With DFT-r2SCAN, we obtain for interstitially incorporated Bi in amorphous Ti₄₇N₃₃O₂₀ (relaxation started from the biggest holes in the network, averaged over sites) (remark: a learned potential made the glass) a Q_B(Bi) at the TS of the lowest-E_a hop of -0.69 e, a volume of the Bader basin of Bi at the easiest hop's saddle of 29.9 Å3, a magnetic moment of Bi at the saddle point of the lowest-barrier hop of 0 μ_B and a shortest interatomic distance to Bi at the saddle point of the minimum-barrier jump of 2.57 Å. With DFT-PBEsol, we obtain for the band of the Si-O stretch of OH bonded to Si (the higher in wavenumber of 2 such; one mode per cell) at the reacting site before the step O-H* + MoO2Cl2 → O-MoO2Cl* + HCl on 4H-SiC(0001) with 1 ML of OH atop the surface Si atoms (cell covering 1.0 square nanometres) (remark: not checked against measurements; an idealized termination) an I_IR per cell (E ⊥ surface) of 240 km/mol. With DFT-PBEsol, we obtain for Sn-substituted Pca2₁ Hf₀.₅Zr₀.₅O₂, 6.25% of cation sites (epitaxially strained to the (001) plane of the polar phase at -2% biaxial strain, in its own lowest-energy orientation, single Hf₁₅Zr₁₅Sn₂O₆₄ SQS) (remark: not checked against measurements) an energy above the polar Pca2_1 film of -21.2 meV per formula unit. With r2SCAN+rVV10, we obtain for the etch step (*O)2SiF2 + CF2(g) → (*O)SiF2-CF2-*O (CF2 inserting into the Si-O back bond; once the site has reacted with 1 HF) on a-SiO₂ with a surface fluorine concentration of 4.1 at./nm² (1.45 nm² cell, site where one silicon atom initially has bonds of 1.56 and 1.57 Å to fluorine and 1.60 and 1.60 Å to oxygen and loses the 1.60 Å bond) (remark: this method missed its lab check on barriers; one patch of a glass that a learned potential made; one site of one small amorphous model; the surface is metastable, as it has a lower form) an activation barrier relative to the adsorbed reactants of 0.51 eV, a transition state energy E_TS referenced to the free reactants of 0.23 eV, a backward barrier of 1.13 eV and an overall energy barrier (largest rise from any state to a later one) of 0.51 eV. Calculations on an O atom (of a hydroxyl; neighbours Zn at 2.06 Å (which has 4 O), In at 2.23 Å (6 O), In at 2.31 Å (6 O); H at 0.980 Å; 0.98 Å from the defect) at interstitial H (charge +1; as a hydroxyl; nearest metals In at 2.6 Å, Zn at 2.6 Å, In at 2.7 Å, In at 3.1 Å and In at 3.2 Å) in amorphous In-Zn mixed oxide with a molar In-to-Zn ratio of 2:1 (broadening = 1 eV, energy calibrated to expt. ZnO peak) with LAK with a full core hole on r2SCAN geometries (remark: not checked against measurements; a learned potential made the glass; includes a lasting rearrangement of the glass) yield an O K-edge peak absorption cross section (single peak) of 1.27 Mb. With rev-vdW-DF2//r2SCAN+rVV10, we obtain for the reaction Sc* + 3 F* + NH3(g) → Sc vacancy + ScF2(NH2)(g) + HF(g) at a top Sc atom (originally bonded to 5 F) on ScF3(100) at its fivefold site (1.62 nm² cell) (remark: r2SCAN+rVV10 missed its lab check on which materials etch; includes a rearrangement of the surface; the vacancy's form may be peculiar to r2SCAN+rVV10) an overall reaction energy, normalised to the number of atoms removed of 6.29 eV. With rev-vdW-DF2, we obtain for the band of the symmetric Mo-F stretch of F bonded to Ir and Mo (mixed with the skeletal bend at Mo bonded to five F and Ir; the higher in wavenumber of 2 such; one mode per cell) at the reacting site after the step MoF6 → MoF5* + F* on bare Ir(111) surface (cell covering 1.0 square nanometres) (remark: not checked against measurements; the product may have lower forms) an I_IR per cell (E ⊥ surface) of 1.9 km/mol. With DFT-PBEsol, we obtain for a BaTiO₃-based perovskite alloy with 2 Na on the Ba sublattice and 2 Ta on the Ti sublattice per 8 formula units (solid solution modeled by a single SQS, zero applied stress, Cm space group, a ≤ b ≤ c in pseudocubic notation) (remark: not checked against measurements; the cell is polar, so this may be a frozen ferroelectric's response; includes local shifts around the defects) a point-charge polarization with formal ionic charges of 19.4 μC/cm2. Calculations on Ir(CH₂CHCH)* → Ir* + CH₂CHCH* on the Al/Ir-terminated IrAl(110) surface with 5.9 Al(CH₃) nm⁻² preadsorbed (1.02 nm² of surface per periodic cell) with rev-vdW-DF2 (remark: the saddle is mainly another motion than the bond's breaking) yield a breaking Ir-C bond distance at the TS of 4.22 Å, a magnitude of the imaginary frequency at the transition state in the rigid-slab approximation of 17 cm⁻¹, a net Bader charge of the adsorbate at the transition state of -2.68 e and a zero-point energy correction to the forward activation energy of -0.06 eV. Calculations on ZrO₂:Ce (6.25 cat%) in the monoclinic P21/c phase (epitaxially strained to the (111) plane of the polar phase at +1% biaxial strain, in its own lowest-energy orientation, single Zr₃₀Ce₂O₆₄ SQS) with DFT (LDA) (remark: not checked against measurements) yield an energy above the polar Pca2_1 film of 27.4 meV per formula unit. Calculations on the reaction Ga(OH)* + Cl* + H2O(g) → Ga(OH)2* + HCl(g) at a top Ga atom (originally bonded to 3 N and 2 Cl) on GaN(0001) with three Cl for every four top Ga atoms (simulation cell with a 1.05 nm² cross-section parallel to the surface) with HSE06-D3(BJ)//r2SCAN+rVV10 (remark: not checked against measurements; the polar slab has an unscreened field) yield a reaction energy of the ligand's uptake of 0.40 eV. Calculations on the surface step N₂H₄* + CH₃O* → CH₃OH* + NH₂NH* on the Hf/N-terminated (100) face of HfN with r2SCAN+rVV10//rev-vdW-DF2 (remark: not checked against measurements) yield a reaction energy E_rxn, non-interacting separate adsorbates of 0.69 eV. Calculations on a freestanding nanowire (growth direction [001], diameter 0.43 nm) of Al₃Ti (titanium trialuminide) [I4/mmm] (Al3Ti-type (D022), 8 atoms per axial period, composition Al₆Ti₂) with RPBE on rescaled r2SCAN geometries (remark: this method missed its lab check on elements' work functions; partly reconstructed from the ideal cut) yield a work function Φ of 3.62 eV. Calculations on the reaction Ge2H6(g) → GeH3* + GeH3* (dissociative adsorption; GeH3 goes to the Ge atom and GeH3 to the Ga atom) at the two atoms of one dimer (bare Ge and bare Ga) on otherwise H-passivated Ge(001)-2×1 surface (cell cross-section 2.56 nm² parallel to the surface) with RPBE//r2SCAN+rVV10 (remark: r2SCAN+rVV10 missed its lab check on barriers) yield an activation barrier relative to the adsorbed state of 0.68 eV, a relative energy of the transition state (zero = separated reactants) of 0.91 eV, a reverse activation barrier E_a(rev) of 1.61 eV and an overall energy barrier (largest rise from any state to a later one) of 0.91 eV. Calculations on an N atom (in C6H18N3Ta; bonded to 2 C and Ta; one of 3 alike) of the adsorbed product of the step O-H* + O-Ta(NMe2)4* → (O)2Ta(NMe2)3* + HNMe2 (earlier: Ta(NMe2)5 binds at O-H and loses NMe2 as HNMe2) on amorphous Ta2O5 with 4.7 OH per nm² (coverage 0.79 per nm²) with HSE06 ΔSCF on r2SCAN+rVV10 geometries (remark: its lab check passed, but had no case like this; one small patch, and a learned potential made the glass; the surface is metastable, as it has a lower form; the product may have lower forms) yield a N 1s binding energy (referenced to the vacuum level of the adsorbate-free surface, calibrated to one measured line) of 403.74 eV. Calculations on a nearest-neighbor Ti_Si–Si_N pair in beta-silicon nitride (charge 0, spin 1/2, on the N site with 3 Si at a mean 1.73 Å, about Cs symmetry, nucleus: Ti with 4 N at 2.15 to 2.52 Å and 1 Si at 2.32 Å, part of the defect and with the most spin) with PBEsol on HSE06 geometries yield a Voronoi atomic spin population ρ of 0.779 electrons. With DFT-r2SCAN, we obtain for an O atom (bonded to 3 Ga; 3.55 Å from the defect) at interstitial H (charge -1; as H on metal; nearest metals Ga at 1.7 Å, Ga at 1.8 Å, Ga at 2.8 Å, Ga at 3.0 Å and Ga at 3.6 Å) in amorphous Ga-Zn mixed oxide with a molar Ga-to-Zn ratio of 5:1 (remark: such values missed their lab check; a learned potential made the glass; usually not the lowest form at this charge; includes a lasting rearrangement of the glass) a ¹⁷O quadrupolar coupling constant C_Q of 3.56 MHz and an asymmetry η_Q of the quadrupole coupling tensor of 0.18. With LAK on r2SCAN geometries, we obtain for an O atom (bonded to 1 In and 3 Zn at 1.91 to 2.40 Å) in amorphous In-Zn oxide (In:Zn = 1:2) (defect-free, quenched sample 3) (remark: such values missed their lab check; a learned potential made the glass) a ¹⁷O quadrupolar coupling constant C_Q of 2.94 MHz. With r2SCAN+rVV10//rev-vdW-DF2, we obtain for cleavage of SiH₄* into SiH₃* and H* on CoSi(100) with Co/Si termination and 1.9 preadsorbed EtCp per nm² (1.56 nm² of surface per periodic cell) (remark: the same calculation in rev-vdW-DF2 missed its lab check on clean surfaces' barriers; it may split as it lands; the saddle has no imaginary mode on a rigid slab; the saddle is mainly another motion than the bond's breaking; the slab's lower magnetic state isn't used) an energy barrier for the surface reaction from the adsorbed initial state of 0.13 eV. With r2SCAN ΔSCF on r2SCAN+rVV10 geometries, we obtain for a C atom (bonded to 2 C and N) of intact adsorbed aniline on hydroxylated monoclinic HfO2(-111), with 2.3 terminal OH, 2.3 bridging OH and 2.3 H2O per nm² (coverage 0.76 per nm²) (remark: its lab check passed, but had no case like this) a C 1s binding energy (referenced to the vacuum level of the adsorbate-free surface, calibrated to one measured line) of 291.02 eV. Calculations on the point defect Alᵢ in MgZnSe₂ [P-4m2] (ordered phase of the alloy) with DFT-HSE06 (remark: a lower state may be missing; the host's gap may be too narrow; this method missed its lab check) yield a (+/3+) CTL above the VBM of 1.83 eV and a (+/3+) CTL below the CBM of 1.11 eV. With r2SCAN ΔSCF on r2SCAN+rVV10 geometries, we obtain for an F atom (in a molecule with no bond to the surface; bonded to C; one of 3 alike) of intact adsorbed CF3COOH on OH- and H-passivated Si(100)-2×1 (one of each per dimer, OH lining one side of the row and H the other) (adsorbed at a surface density of 0.85 × 10¹⁴ per cm²) (remark: not checked against measurements; the surface is metastable, as it has a lower form; at best metastable, as a reacted form is lower) a F 1s binding energy shift relative to F bonded to C in gas-phase CF₃COOH of -1.43 eV, an initial-state component of the F 1s binding energy shift with respect to F bound to C in gaseous CF₃COOH of -0.25 eV and a F 1s core-level shift minus its initial-state part, relative to F bonded to C in gas-phase CF₃COOH of -1.18 eV. Calculations on the etch step CH3Cl(g) → CH3 (on 1 Ge) + Cl (on 1 Si) (CH3Cl breaking its C-Cl bond) on bare Si0.5Ge0.5(100), with buckled dimers (p(2×2)) (1.22 nm² cell) with HSE06-D3(BJ)//r2SCAN+rVV10 (remark: not checked against measurements; one random arrangement of the alloy) yield an activation barrier relative to the adsorbed reactants of 0.32 eV, a transition state energy E_TS referenced to the free reactants of -0.34 eV, a backward barrier of 2.44 eV and an overall energy barrier (largest rise from any state to a later one) of 0.32 eV. With DD-PBE0 on HSE06 geometries, we obtain for a nearest-neighbor Ti_Ga–F_O pair in monoclinic gallium oxide (charge +1, spin 1/2, on the O site with 3 Ga at a mean 1.91 Å and the Ga site with 6 O at a mean 2.00 Å, about C1 symmetry, nucleus: Ga with 6 O at 1.93 to 2.09 Å, 3.03 Å from the atom with the most spin) a ⁶⁹Ga quadrupole coupling constant of 8.40 MHz and a Voronoi atomic spin population ρ of 0.007 electrons. Calculations on the reaction CoCl2* → CoCl* + Cl* on Si-terminated CoSi2(111) precovered with 16.1 Si per nm² (1.12 nm² cell) with harmonic transition-state theory on rev-vdW-DF2 (remark: this method missed its lab check on clean surfaces' barriers; it may split as it lands) yield a log10(k_1/s⁻¹), forward step, T = 200 °C of 4.6, a log10(k_1/s⁻¹), forward step, T = 300 °C of 6.0 and a log10(k_1/s⁻¹), forward step, T = 400 °C of 7.0. Calculations on an O vacancy in the interfacial region of orthorhombic HfO₂(100) on amorphous SiO₂ (1.8 Å into the orthorhombic HfO2 from interface 1, total charge 0, reaction: the O vacancy + H2 → 2 H on its cations) with HISS (remark: one path at one site in one model; an end point may not be fully relaxed; not checked against measurements) yield an energy change from the isolated neutral site and gaseous H₂ to the initial state of 0.09 eV. With r2SCAN with HSE06 band edges, we obtain for the point defect Al_Sn in ordered inverse spinel zinc orthostannate [P4₁22] (remark: the carriers may be the host's own; a charge may not be stable; this method missed its lab check) a most positive thermodynamically stable charge state of 1 e. Calculations on the reaction CH3OH* → CH3O* + H* on Rh(211) precovered with 1.7 acac per nm² (1.78 nm² cell, acac: acetylacetonate) with harmonic transition-state theory on optB88-vdW//rev-vdW-DF2 (remark: the same calculation in rev-vdW-DF2 missed its lab check on clean surfaces' barriers; the barrier may be too high, as the path starts above the reactants' lowest state; any barrier to entering the layer is left out) yield a log10(reaction probability per collision from the gas) at 300 °C, site blocking by the layer ignored of -0.3. With rev-vdW-DF2//r2SCAN+rVV10, we obtain for the reaction Sn(C2H5)3* + F* + C2H6(g) → Sn(C2H5)4* + HF(g) at a top Sn atom (originally bonded to 5 O and 1 F) on rutile SnO₂(110) fluorinated to a coverage of 9.3 F atoms/nm² (simulation cell with a 1.29 nm² cross-section parallel to the surface) (remark: not checked against measurements; a state may be metastable; sensitive to the slab's thickness) a reaction energy of the ligand's uptake of 2.26 eV. Calculations on a Zn atom (bonded to 5 O; to 4 O without the defect; 3.57 Å from the defect) at an O vacancy holding one H (charge -1; as H on metal; the missing O was bonded to 3 In and 1 Zn; nearest metals In at 1.8 Å, In at 2.1 Å, Zn at 2.2 Å, In at 2.3 Å and Ga at 3.2 Å) in amorphous In-Ga-Zn oxide (In:Ga:Zn = 2:1:1) with DFT-r2SCAN (remark: not checked against measurements; a learned potential made the glass; it may ionize in a larger cell; metals trap two of the electrons, and in HSE06 such forms are almost never as stable as charge +1; without the cell's charged background, about 0.2 eV higher per unit of positive charge; with the core hole its sign may differ) yield an initial-state zinc 1s core-electron binding energy minus its mean value in the film without defects of -0.19 eV and a Zn 1s binding energy shift in the initial-state approximation, relative to the same atom without the defect of 0.06 eV. Calculations on SiBrI adsorbate on the Si-terminated (021) surface of ZrSi₂ (axis setting c < a < b) with rev-vdW-DF2 yield a q_Bader(ads) of -0.28 e, a Δφ on adsorption at 0.92 nm² per adsorbate of 0.07 eV and a largest harmonic frequency of the adsorbed species of 393 cm⁻¹. With r2SCAN+rVV10, we obtain for a TiN(111)/t-HfO₂(100)/TiN(111) capacitor (P42/nmc film, N-terminated electrodes) under short-circuit boundary conditions (8 cation planes, film clamped to the polar phase's lattice, pseudocubic indices, fourfold axis in-plane along the polar phase's long axis, rock-salt TiN strained to the film, abrupt single-domain model) (remark: not checked against measurements; an electrode reconstructed; an electrode reconstructed in the reference capacitor) an excess energy over the otherwise identical capacitor with a polar film of 136 meV per formula unit and a ΔE_interfaces+field relative to the polar capacitor of 0.45 J/m^2.